Computed values

* La3Mg2 (I4/mmm), (103) surface: r²SCAN+rVV10 surface energy 0.98 J/m²